* an O vacancy near the interface of SiO2 on Si(001) (model 2), 0.2 Å into the amorphous SiO2 from interface 1, at a site bonded to 2 Si: r²SCAN (remark: one site in one model; one charge is only metastable; not converged with the cell's size; the same calculation in HSE06 missed its lab check) trap energy ET − EV for the +2/+1 transition, referenced to the Si valence band -0.46 eV, trap energy ET − EV for the +2/0 transition, referenced to the Si valence band -1.36 eV
* [TaOCl(OH)4]2− in water, distorted octahedral structure, 2S + 1 = 1: B3LYP-D4/C-PCM with no outer waters length of the Ta–Cl bond 2.830 Å, Ta–O(oxo) bond distance 1.781 Å, Ta–OH bond length 2.028 Å
* gas-phase reaction Zn(iPr)2 + H2O → Zn(iPr)(OH) + C3H8: r2SCAN-D4//PBE0-D3(BJ) (remark: not checked against measurements; the barrier from the reactants' complex may be much higher) ΔH^‡ at 298 K for one step, referenced to isolated reactants 59.4 kJ/mol
* Si(100)-(2×1), with one H on each dimer atom, after adsorbing 1.7 HCl per nm², 1.18 nm² cell: r2SCAN+rVV10 (remark: a rebuilt layer, which a real surface needn't reach) mean Bader charge before modification of surface Si bonded to 1 Cl of the added atoms 0.68 e, average Bader charge on surface Si atoms with 1 added Cl, after surface modification 0.65 e, initial mean bond distance to back-bonded Si neighbors, intact bonds, for surface Si that takes up 1 added Cl 2.373 Å, average backbond length to Si after the modification for surface Si bound to 1 of the added Cl (intact backbonds only) 2.378 Å
* amorphous InGaZnO4 of low density (5.53 g/cm³), Ga atom (bonded to 4 O at 1.79 to 1.85 Å), defect-free, quenched sample 1: r2SCAN with semicore states (remark: such values missed their lab check; a learned potential made the glass) ⁷¹Ga NMR quadrupolar coupling parameter C_Q -11.7 MHz
* a-InZnO (In:Zn = 1:1), Zn atom (bonded to 5 O; 3.86 Å from the defect) at interstitial H (charge -1; as H on metal; nearest metals Zn at 1.7 Å, Zn at 1.8 Å, In at 2.2 Å, Zn at 3.3 Å and Zn at 3.3 Å): r²SCAN (remark: not checked against measurements; a learned potential made the glass; usually not the lowest form at this charge; includes a lasting rearrangement of the glass; without the cell's charged background, about 0.2 eV higher per unit of positive charge; with the core hole its sign may differ) initial-state Zn 1s core-level binding energy shift relative to the Zn average in the defect-free film -0.40 eV, initial-state contribution to the Zn 1s binding energy shift, referenced to the same atom with no defect present -0.02 eV
* a-GaZnO (Ga:Zn = 2:1), O atom (neighbours Ga at 1.86 Å (which has 5 O), Zn at 1.90 Å (4 O), Zn at 1.92 Å (3 O); 5.41 Å from the defect) at an O vacancy holding one H (charge 0; as H on metal; the missing O was bonded to 2 Ga and 1 Zn; nearest metals Zn at 1.8 Å, Ga at 1.8 Å, Ga at 2.4 Å, Ga at 3.0 Å and Ga at 3.3 Å): LAK on r2SCAN geometries (remark: a learned potential made the glass; this form is never the stable one in HSE06) site-projected s spin magnetisation (PAW sphere) 0.007 electrons, on-site p spin magnetisation within the PAW radius 0.049 electrons
* NO adlayer on Si-terminated NiSi2(111), 1.15 nm² of surface per periodic cell: RPBE//rev-vdW-DF2 (remark: not checked against measurements; the surface itself rearranges; at best metastable in rev-vdW-DF2; lies above a mixture of thinner and denser layers in rev-vdW-DF2) average binding energy per adsorbate at 9.5 per nm², with negative meaning bound -0.94 eV, average binding energy per adsorbate at 11.3 per nm², with negative meaning bound -0.96 eV, average binding energy per adsorbate at 12.2 per nm², with negative meaning bound -0.76 eV
* the gas-phase dissociative electron attachment e⁻ + ScOCl → ScCl + O⁻: r2SCAN-D4//ωB97X-D3(BJ) (remark: not checked against measurements; a ground state's spin is unsure) thermochemical onset at 0 K 5.76 eV
* the reaction CCHCHC* → CCHCC* + H* on Co(0001): harmonic transition-state theory on rev-vdW-DF2 (remark: this method missed its lab check on barriers) decadic logarithm of the forward rate coefficient in s⁻¹ at 200 °C 0.2, decadic logarithm of the forward rate coefficient in s⁻¹ at 300 °C 2.5, decadic logarithm of the forward rate coefficient in s⁻¹ at 400 °C 4.1, log10 kb (s⁻¹ per site, unit coverages) at 300 °C 4.5
* single Cl-for-O substitution in an amorphous oxide with cation composition In:Ga:Zn = 2:1:1, O site originally coordinated by two Zn (1.99, 2.02 Å) and two In (2.15, 2.17 Å), Fermi level at the CBM, relative to ½Cl2 and ½O2: HSE06 (relaxed in HSE06) (remark: a learned potential made the glass; not checked against measurements; one site in one model; includes a lasting rearrangement of the glass) formation energy in charge state -1 2.58 eV
* m-HfO2, nearest-neighbor Sn_Hf–C_O pair, defect charge +2, O site with CN = 3, C1 point symmetry: HSE06 at r2SCAN's lattice average C–O bond length over 2 bonds to the defect C 1.406 Å
* alpha-Al2O3 (R-3c), nearest-neighbor V_Al–Si_Al pair, q = -2, point group C3: r²SCAN average Si–O bond length over 3 bonds to the defect Si 1.772 Å, total magnetic moment (spin contribution) 0 μ_B
* a parallel bilayer of BN in Ab Bc stacking, at +1% biaxial strain, sites lettered from the bottom, anions in capitals: optB86b-vdW (remark: not checked against measurements; sensitive to the choice of valence shells) d_int (distance between the layers' facing atomic planes) 3.267 Å
* the fifth intermediate in the aqueous cleavage of the Ge-O bond of GeCl3-OGeH3 (a cluster model of GeO2) by H2O2 (keeping its O-O bond), 3 further explicit waters, etchant at 1 mol/L, associative path; at this point: adduct: ωB97M-V/SMD//B3LYP-D4 Ge-O Wiberg bond order (bond to the leaving group) 0.38, partial charge on the central Ge from IAO population analysis 1.28 e, leaving-oxygen IAO charge -0.75 e
* beta-Si3N4 (P63/m), Pt on Si's site, net spin 1 μB at charge +1 and 0 μB at charge 0: HISS (remark: this method missed its lab check) (0/+) charge transition level above the VBM 1.13 eV, (0/+) charge transition level below the CBM 5.49 eV